Simulation summary

Task: estimate the r2SCAN+SOC result for NaCd$_{2}$InS$_{4}$ in I-42m, tetragonal (remark: doubtful: it includes the strain energy of another functional's geometry).
Answer: energy of formation -0.95 eV/atom

Task: estimate the HSE06 result for a neutral Rh-on-Ca antisite in Ca4RhPd3 in P4/mmm (32-atom cell, from the pure elements) (remark: doubtful: it includes the strain energy of another functional's geometry).
Answer: defect formation energy 1.91 eV

Task: estimate the LDA result for neutral antisite Si on the Ge sublattice in Ti$_{3}$Ni$_{3}$Ge$_{2}$Si in P-62m, hexagonal (supercell size: 27 atoms).
Answer: density of states within about 0.4 eV of the Fermi level 0.732 states/eV per atom

Task: estimate the r2SCAN result for an Ag-on-Zn substitution in beta-ZnMoO$_{4}$ (1-in-4 replacement).
Answer: net spin moment of the cell 1 μB and largest spin moment on one atom 0.469 μB